Simulation summary

At the r²SCAN + transition-state theory with r²SCAN vibrations level, CuAl (C2/m) (exact stoichiometry, axes chosen so that β = 125°) (remark: this method missed its lab check on diffusion in compounds; leaves out a mechanism that could be faster; a lower path may exist) shows a diffusion activation energy Q of Cu along [010] for net transport, not tracer diffusion, at 300 °C of 1.90 eV, a log₁₀(D_b / cm² s⁻¹) for net Cu transport at 100 °C (non-tracer) of -26.6, a log₁₀(D_b / cm² s⁻¹) for net Cu transport at 300 °C (non-tracer) of -17.7, a log₁₀(D_b / cm² s⁻¹) for net Cu transport at 400 °C (non-tracer) of -15.2, a pre-exponential factor of the net-transport (non-tracer) diffusion coefficient of Cu along the b axis of 0.1 cm²/s and a V_a of D_Cu parallel to the b-axis (net-transport diffusivity, not tracer) of 0.38 atomic volumes. At the RPBE + transition-state theory with r²SCAN vibrations level, Cu3Al (Pmmn) (off-stoichiometric with 0.2 at% extra Al, axes chosen so that a < b) (remark: the same calculation in r2SCAN missed its lab check on diffusion in compounds; leaves out a mechanism that could be faster; a lower path may exist) shows a diffusion activation energy Q of Cu along [010] for net transport, not tracer diffusion, at 300 °C of 1.52 eV, a log₁₀(D_b / cm² s⁻¹) for net Cu transport at 100 °C (non-tracer) of -22.2, a log₁₀(D_b / cm² s⁻¹) for net Cu transport at 300 °C (non-tracer) of -15.1 and a log₁₀(D_b / cm² s⁻¹) for net Cu transport at 400 °C (non-tracer) of -13.1.